Calculated properties

the gas-phase reaction SiH2Me2 + H2O → SiHMe2(OH) + H2 was studied in r2SCAN-D4//PBE0-D3(BJ), where its reaction enthalpy at 298 K equals -91.0 kJ/mol. the gas-phase reaction VBr4 + NH3 → VBr3(NH2) + HBr was studied in PBE0-D3(BJ) (remark: not checked against measurements), where its reaction enthalpy at 298 K equals 38.4 kJ/mol and its reaction entropy at 298 K and 1 bar equals 21 J/(mol K). the gas-phase reaction Si(CH3)2(N(CH3)2)2 + C6H5OH → Si(CH3)2(OC6H5)(N(CH3)2) + HN(CH3)2 (second reactant: a molecular model of a phenolic hydroxyl; surface modeled: an oxidised carbon mask, or a resist) was studied in ωB97M-V//ωB97X-D3(BJ) (remark: not checked against measurements), where its reaction enthalpy at 298 K equals -51.5 kJ/mol, its Gibbs energy of reaction at 100 °C and 1 bar equals -49.4 kJ/mol, its Gibbs energy of reaction at 200 °C and 1 bar equals -48.4 kJ/mol, its Gibbs energy of reaction at 300 °C and 1 bar equals -47.3 kJ/mol and its Gibbs energy of reaction at 400 °C and 1 bar equals -46.0 kJ/mol. Within ωB97M-V//PBE0-D3(BJ), the gas-phase reaction CH3F → CHF + H2 (remark: not checked against measurements) is found to have a reaction enthalpy at 298 K of 382.0 kJ/mol. the gas-phase silylation MoO2(acac)2 + SiH4 → MoO2(SiH3)(acac) + Hacac (Hacac: acetylacetone (enol), acac: acetylacetonate) was studied in ωB97M-V//ωB97X-D3(BJ) (remark: not checked against measurements; a species has a lower, rearranged form), where its reaction enthalpy at 298 K equals 98.3 kJ/mol, its Gibbs energy of reaction at 100 °C and 1 bar equals 74.9 kJ/mol, its Gibbs energy of reaction at 200 °C and 1 bar equals 68.2 kJ/mol, its Gibbs energy of reaction at 300 °C and 1 bar equals 61.5 kJ/mol and its Gibbs energy of reaction at 400 °C and 1 bar equals 54.8 kJ/mol. Within PBE0-D3(BJ)//ωB97X-D3(BJ), the gas-phase oxidative addition Ru(CO)3 + N2H4 → Ru(NH2)2(CO)3 (remark: the same calculation in ωB97M-V missed its lab check on transition metals' reaction enthalpies) is found to have a reaction enthalpy at 298 K of -229.0 kJ/mol. Within PBE0-D3(BJ), the gas-phase reaction CH2C(NH2)NH2 → CH2C(NH)NH2 + H is found to have a reaction enthalpy at 298 K of 347.9 kJ/mol and a reaction entropy at 298 K and 1 bar of 125 J/(mol K). the gas-phase reaction InH2(SiMe3) → InH + SiHMe3 was studied in r2SCAN-D4//PBE0-D3(BJ) (remark: not checked against measurements), where its reaction enthalpy at 298 K equals 20.2 kJ/mol. the gas-phase reaction ScCp3 → ScCp2 + Cp was studied in r2SCAN+rVV10//PBE0-D3(BJ) (remark: not checked against measurements), where its reaction enthalpy at 298 K equals 296.4 kJ/mol. the gas-phase reaction Ta(NtBu)(NMe2)3 + NH3 → Ta(NtBu)(NH2)(NMe2)2 + HNMe2 was studied in ωB97M(2)//PBE0-D3(BJ) (remark: not checked against measurements), where its reaction enthalpy at 298 K equals 15.1 kJ/mol. the gas-phase reaction BBr3 → BBr2 + Br was studied in r2SCAN+rVV10//PBE0-D3(BJ) (remark: not checked against measurements), where its reaction enthalpy at 298 K equals 400.3 kJ/mol. the gas-phase reaction Ge(NEtMe)4 + NH3 → Ge(NH2)(NEtMe)3 + HNEtMe was studied in r2SCAN-D4//PBE0-D3(BJ) (remark: not checked against measurements), where its reaction enthalpy at 298 K equals 6.8 kJ/mol.